Calculated properties

When CdNiPt$_{4}$ (P4/mmm) is calculated with DFT-r2SCAN, the formation energy is -0.18 eV per atom.
We ran DFT-HSE06 on Rh2Pd2SbAs (P4mm) (remark: doubtful: it includes the strain energy of another functional's geometry) and found that its formation energy is -0.68 eV per atom.
We ran PBEsol+DMFT on NiSi$_{2}$P$_{3}$ (Cm) and found that its largest lasting moment of a d shell in the paramagnet is 0.081 μB, its largest instantaneous moment of a d shell is 0.986 μB and its mass enhancement of the quasiparticles is 1.183.
When CoCrH6 (R-3) is calculated with SOGGA11, the formation energy is 0.34 eV per atom.